Calculated properties

Q: What does DFT-HSE06 give for the Ti–Si complex (Ti_Si–Si_N) in β-silicon nitride [P6₃/m, #176] (charge 0, spin 1/2, on the N site with 3 Si at a mean 1.73 Å, about Cs symmetry, nucleus: N with 3 Si at 1.75 to 1.85 Å and 1 Ti at 2.35 Å, 2.35 Å from the atom with the most spin)?
A: The atomic p spin population ρp (PAW sphere) is -0.006 electrons.

Q: What does r2SCAN ΔSCF give for a Zn atom (with a share of the trapped electrons; neighbours O at 1.99, 1.99 and 2.02 Å; nearest metal Zn at 2.43 Å; 1.76 Å from the defect) at an O vacancy holding one H (charge -1; as H on metal; the missing O was bonded to 4 Zn; nearest metals Zn at 1.8 Å, Zn at 1.8 Å, Zn at 2.0 Å, Zn at 2.2 Å and Ga at 3.1 Å) in Ga-Zn-O in the amorphous phase (Ga:Zn at. ratio 1:2) (remark: not checked against measurements; a learned potential made the glass; it may ionize in a larger cell; metals trap two of the electrons, and in HSE06 such forms are almost never as stable as charge +1; without the cell's charged background, about 0.2 eV higher per unit of positive charge)?
A: The Zn 2p core-level shift (CLS) from the mean Zn binding energy in the pristine film is -0.58 eV.

Q: What does DFT-r2SCAN give for Si at the coincidence interface of Mo(110) with N-terminated WC-type TaN(0001) (one solute atom per 1.05 nm², matched at 15:14 surface cells, rotated by 0.4°, TaN strained by 1.4% and -0.7%) (remark: this method missed its lab check; an idealized interface, with no sites tried inside the TaN; the fracture surfaces are metastable)?
A: The Rice-Wang change in work of separation per solute atom, solute on the Mo fracture surface (negative if embrittling) is -1.31 eV and the change in work of separation per area for cleavage that leaves the solute on molybdenum is -0.20 J m-2.

Q: What does BEEF-vdW on rescaled rev-vdW-DF2 geometries give for one Pd-for-Si substitution 1.9 Å deep in TaSi₂(101̄2) with Si termination (remark: the same calculation in rev-vdW-DF2 missed its lab check on pure metals)?
A: The substitution energy of Pd for Si relative to bulk Pd and bulk Si is 1.19 eV and the seg. energy (ref. like site at depth 4.2 Å, negative favors this site) is -0.15 eV.

Q: What does r2SCAN with half a core hole give for an O atom (neighbours Ga at 1.80 Å (which has 4 O), In at 2.09 Å (5 O), In at 2.25 Å (6 O)) in amorphous oxide with a metal composition of In:Ga:Zn = 1:2:1 (quenched sample no. 7, free of defects, convolved with a 1 eV broadening function, energies calibrated on the observed peak of ZnO) (remark: such values missed their lab check; a learned potential made the glass)?
A: The onset energy of the oxygen K-edge NEXAFS spectrum at the 0.25 Mb level is 531.90 eV, the O K-edge XAS centroid (528–548 eV) is 538.45 eV, the O K-edge NEXAFS peak position (1st of 3) is 533.6 eV, the hν at the 2nd of 3 O K-edge absorption maxima is 536.9 eV and the E_peak (O K-edge absorption, peak 3 of 3) is 543.4 eV.

Q: What does HSE06 on r2SCAN+rVV10 geometries give for zinc blende ZnO with S on 8.33% of the anion sites (stress-free, Zn48O44S4 cell) (remark: not checked against measurements)?
A: The relative energy (wurtzite phase = 0) is 23.8 meV per formula unit.

Q: What does CCSD(T) with measured sublimation enthalpies give for the reaction 1/2 [Cu(Me-amd)]2(g) + [Al(CH3)2Cl]2(g) → Cu(s) + Al(Me-amd)Cl2(g) + Al(CH3)3(g) + CH3(g) (Me-amd: N,N'-dimethylacetamidinate)?
A: The enthalpy of reaction at 298 K is 1.43 eV.

Task: estimate the DFT-r2SCAN result for cleavage on the (001) plane of TiSi [Pnma] (FeB-type structure, axes b < c < a, cut between atomic planes 1.28 Å apart, with Ti outermost on both sides) (remark: not checked against measurements).
Answer: relaxed cleavage energy (sum over both faces, 1×1 cell) 4.02 J m-2, rigid W_sep (both faces together, unrelaxed) 4.40 J m-2, maximum traction under rigid separation 33.1 GPa, separation δ at maximum traction 0.54 angstrom and rigid separation energy per cut bond 0.81 eV

Q: What does ωB97M-V/SMD//B3LYP-D4 give for the aqueous cleavage of the Si-C bond of SiF3-C6H5 (a cluster model of a low-k film, as made or after a plasma) by water (3 further explicit waters, in pure water, associative path) (remark: this method missed its lab check)?
A: The maximum Gibbs energy rise from the reactants or any minimum to a later transition state at 25 °C is 121.4 kJ mol⁻¹ and the log10 of the pseudo-first-order Eyring rate constant per bond in s⁻¹ at 25 °C in pure water is -8.5.

Q: What does rev-vdW-DF2 give for a SiBrI₂ surface species on ScSi(010) with Sc and Si in the topmost layer (axis lengths c < a < b) (remark: this method missed its lab check; some starts fell apart, so it may be short-lived)?
A: The energy of formation from HBr(g), SiH₄(g), HI(g) and H₂(g) is -5.04 eV.

Task: estimate the ωB97X-D3(BJ) result for the protonolysis channel of the gas-phase InF₃ + (CH₃)₃CNH₂ reaction leading to In((CH₃)₃CNH)F₂ + HF.
Answer: entropy change of the reaction at 298 K and 1 bar -16.5 J/(mol K) and ΔZPE of reaction -8.0 kJ mol⁻¹

Q: What does r2SCAN on HSE06 geometries give for the S–N complex (S_P–N_P) in zincblende gallium(III) phosphide (charge 0, spin 1/2, about Cs symmetry, nucleus: Ga with 1 N at 2.03 Å and 3 P at 2.37 to 2.40 Å, 3.33 Å from the atom with the most spin) (remark: this charge is never the stable one)?
A: The Voronoi atomic spin population ρ is 0.047 electrons.

Task: estimate the G0W0@ωB97X-D3(BJ)//ωB97X-D3(BJ) result for gaseous MoHF2 (name: difluorohydridomolybdenum) (remark: not checked against measurements).
Answer: binding energy of the occupied level numbered 7 from the HOMO, degenerate sets counted once 15.3 eV, binding energy of the occupied level numbered 8 from the HOMO, degenerate sets counted once 16.0 eV, binding energy of the occupied level numbered 9 from the HOMO, degenerate sets counted once 16.4 eV, binding energy of the occupied level numbered 10 from the HOMO, degenerate sets counted once 35.8 eV and binding energy of the occupied level numbered 11 from the HOMO, degenerate sets counted once 36.3 eV

Task: estimate the DFT-r2SCAN result for K on the Y site (K_Y) in YAl₃N₄ [Cm, #8] (chemically ordered alloy) (remark: the spin is unsure; this charge state isn't settled).
Answer: local magnetic moment on the K atom in charge state +3, within its PAW sphere 0.03 μ_B, local magnetic moment on the K atom in charge state +1, within its PAW sphere 0.07 μ_B, local magnetic moment on the K atom in charge state 0, within its PAW sphere 0.13 μ_B and local magnetic moment on the K atom in charge state -1, within its PAW sphere 0.07 μ_B

Q: What does DFT-r2SCAN give for amorphous GeS₂ with one added Co atom (charge state +2, averaged over the lowest-energy site in each cell) (remark: this method missed its lab check; a learned potential made the glass; the guest binds to a flaw of the glass in some cells)?
A: The distance from Co to its nearest neighbor is 2.22 angstrom.

Q: What does HSE06 on r2SCAN geometries give for an O atom (bonded to 1 In and 2 Ga; 3.46 Å from the defect) at an O vacancy holding one H (charge -1; as H on metal; the missing O was bonded to 2 Ga and 1 Zn; nearest metals Ga at 1.3 Å, Ga at 1.7 Å, Zn at 2.1 Å, Ga at 3.0 Å and Ga at 3.5 Å) in amorphous In-Ga-Zn oxide (In:Ga:Zn = 1:4:1) (remark: such values missed their lab check; a learned potential made the glass; metals trap two of the electrons, and in HSE06 such forms are almost never as stable as charge +1)?
A: The ¹⁷O C_Q is 5.43 MHz.

Task: estimate the r2SCAN+rVV10 result for titanium-doped ZrO₂ in the polar Pca2_1 phase, Ti on 12.5% of cation sites ((001) film, εxx = εyy = +2%, single SQS cell (Zr₂₈Ti₄O₆₄), lowest unconstrained switching pathway found, 32 f.u. switched).
Answer: V/N_cation at the transition state 34.46 Å3 and theoretical band-gap energy (at the transition state) 3.47 eV

Q: What does HSE06 on r2SCAN geometries give for a Zn atom (bonded to 5 O; to 4 O without the defect; 3.97 Å from the defect) at an O vacancy (charge 0; the missing O was bonded to 1 In and 3 Zn; nearest metals In at 1.7 Å, Zn at 1.8 Å, Zn at 2.1 Å, Zn at 2.5 Å and In at 3.3 Å) in amorphous In-Zn oxide (In:Zn = 1:3) (remark: such values missed their lab check; a learned potential made the glass; it may ionize in a larger cell; the sign means little, as η is near 1)?
A: The ⁶⁷Zn NQCC (C_Q) is -19.1 MHz.

Task: estimate the LAK on r2SCAN geometries result for a Zn atom (bonded to 4 O; 2.46 Å from the defect) at interstitial H (charge +1; as a hydroxyl; nearest metals Zn at 2.5 Å, Zn at 2.5 Å, Ga at 2.7 Å, Zn at 2.9 Å and Zn at 3.3 Å) in Ga-Zn-O in the amorphous phase (Ga:Zn at. ratio 1:5) (remark: such values missed their lab check; a learned potential made the glass).
Answer: ⁶⁷Zn NQCC (C_Q) -14.4 MHz

Task: estimate the DFT-r2SCAN result for S on the O site (S_O) in ordered Hf₀.₅Zr₀.₅O₂ [Pc, #7] (at an O site coordinated by 2 Hf and 2 Zr (mean distance 2.19 Å), magnetic moment 0 μB in charge state +4 and 1 μB in charge state +3, metastable configuration in charge state +3) (remark: it has rearranged away from the named sites; one charge is never the lowest (negative U); the host also self-traps holes; such energies were too low in their lab check).
Answer: vertical optical ionization energy, hole to the valence band, initial charge state +4 3.92 eV

Q: What does DFT-PBEsol give for P21/c monoclinic Hf₀.₅Zr₀.₅O₂ with cation-site Sc (6.25%) and anion-site Cl (3.12%) (zero external stress, random alloy modelled by one Hf₁₅Zr₁₅Sc₂O₆₂Cl₂ SQS) (remark: not checked against measurements)?
A: The theoretical band-gap energy (counting any defect levels) is 3.73 eV.

Task: estimate the LAK on r2SCAN geometries result for an O atom (neighbours In at 2.05 Å (which has 3 O), In at 2.05 Å (5 O), In at 2.08 Å (4 O); 4.12 Å from the defect) at an O vacancy holding one H (charge 0; as H on metal; the missing O was bonded to 2 In and 1 Zn; nearest metals In at 2.1 Å, Zn at 2.5 Å, In at 2.5 Å, Zn at 2.6 Å and Zn at 3.7 Å) in low-density amorphous InGaZnO₄ (4.75 g/cm³) (remark: a learned potential made the glass; this form is never the stable one in HSE06).
Answer: s contribution to the local spin moment in the PAW sphere 0.006 electrons and p-electron spin moment of the atom within its PAW sphere 0.066 electrons

Task: estimate the binary-encounter-Bethe (BEB) theory on G0W0 levels//ωB97X-D3(BJ) result for gaseous Ti(NMe2)4 (name: tetrakis(dimethylamido)titanium (TDMAT)) (remark: not checked against measurements).
Answer: total electron-impact ionization cross section Q_ion(50 eV) 38.3 Å², total electron-impact ionization cross section Q_ion(70 eV) 40.3 Å², total electron-impact ionization cross section Q_ion(100 eV) 39.1 Å², total electron-impact ionization cross section Q_ion(200 eV) 30.9 Å², total electron-impact ionization cross section Q_ion(500 eV) 18.1 Å² and total electron-impact ionization cross section Q_ion(1000 eV) 11.0 Å²

Q: What does optB86b-vdW give for a bilayer of GaSe-type Ga2SSe (S-Ga-Ga-Se from the bottom) on GaS in AbbA AccA stacking (site order bottom to top, uppercase = anion, coherently strained layers) (remark: not checked against measurements; sensitive to the choice of valence shells)?
A: The relative energy with respect to AbbA BaaB stacking is 66.50 meV per unit cell and the van der Waals gap (distance between facing atomic planes) is 3.730 angstrom.